Simulation summary

At the r²SCAN level, Sb substituting for P (4-fold site) in Sr2MnPt7P3 (F222) (1 in 6) shows a density of states within about 0.4 eV of the Fermi level of 0.390 states/eV per atom, a spin polarisation near the Fermi level of 8.50 %, a net spin moment of the cell of 9.641 μB and a largest spin moment on one atom of 4.372 μB.
According to PBEsol, the (001) surface of Mo2IrNiGe2 (P-4m2) (18.9 Å film) has a density of states within about 0.2 eV of the Fermi level of 0.966 states/eV per atom, a spin polarisation near the Fermi level of 4.58 % and a largest spin moment on one atom of 0.685 μB.
According to HSE06, a (110)-oriented surface of Ag2Nb3 (I4/mmm) (slab thickness = 9.5 Å) has a work function of 4.4 eV.
At the r²SCAN level, a (110)-oriented surface of MoN4Ta3 (P2/m) (slab thickness = 7.5 Å) shows a surface energy of 2.4 J/m2.
At the BEEF-vdW level, CaN6Zr5 (C2/m) shows a density of states within about 0.4 eV of the Fermi level of 0.278 states/eV per atom.
At the HSE06 level, the (110) surface of La5AgIn4 (P4/mmm) (10.4 Å film) (remark: doubtful: it includes the strain energy of another functional's geometry) shows a surface energy of 0.8 J/m2.
At the LDA level, AlB2-type WB2 (P6/mmm) shows a density of states within about 0.4 eV of the Fermi level of 0.420 states/eV per atom.
At the PBEsol level, a substitutional Sn impurity at the Bi site (next to 2 S and 4 Te) in a sheet of Bi2S4Sb4Te5 (on 1 of 4 sublattice sites) shows a lattice constant a of 4.130 Å, a lattice constant b of 10.84 Å, a height between the outermost atoms of 7.281 Å, a mean distance from the doped site to its 6 nearest neighbours of 3.015 Å and a change in area per atom of -0.097 %.